When Fe₃Ge (space group Pm3̄n, No. 223) is calculated with DFT-r2SCAN (remark: metallic, and in good metals electrons carry most of the heat), the K/μ is 2.33, the longitudinal sound velocity is 5.64 km s⁻¹, the transverse sound velocity is 2.94 km s⁻¹, the Debye sound velocity vD is 3.29 km s⁻¹, the θD is 423 K and the amorphous limit of the lattice thermal conductivity is 1.2 W/(m K).

We ran DFT-r2SCAN on Y₂Pt₅Cu₂Zn (space group P4/mbm, No. 127) and found that its mean atoms-in-molecules (AIM) charge on Y is 1.84 e, its mean atoms-in-molecules (AIM) charge on Pt is -0.85 e, its mean atoms-in-molecules (AIM) charge on Cu is 0.04 e and its mean atoms-in-molecules (AIM) charge on Zn is 0.51 e.

When ordered Hf₀.₅Zr₀.₅Ta₂ (space group F4̄3m, No. 216) is calculated with DFT-r2SCAN, the ΔEf is 0.1 eV/atom.

When bismuth pyrotitanate (space group Fd3̄m, No. 227) is calculated with DFT-r2SCAN, the computed direct band gap is 3.06 eV and the computed SOC-corrected band gap is 2.63 eV. In the lab, it shows a band gap of 3.0 eV and a band gap of 2.9 eV (powder).

We ran DFT-r2SCAN on SrLa3O4Se3 (space group Amm2) and found that its density of states at the Fermi energy is 0.15 per eV per atom.

When Mn₄FeC₂ (space group C2, No. 5) is calculated with DFT-r2SCAN, the elastic stiffness constant C46 is -14.3 GPa.

When copper disulphide (space group Pa3̄, No. 205) is calculated with r2SCAN+rVV10, the real part ε1 of the complex permittivity for 633 nm light is 0.74 and the imaginary permittivity ε″ at 633 nm is 1.2.

When GaGe2Sb (space group I-42d) is calculated with r2SCAN+rVV10, the shear modulus G is 40.1 GPa, the Young's modulus (Y) is 98.4 GPa, the Poisson ratio is 0.23, the density is 5.44 g/cm^3, the bulk modulus −V(∂P/∂V) is 60.1 GPa and the universal anisotropic index is 0.39.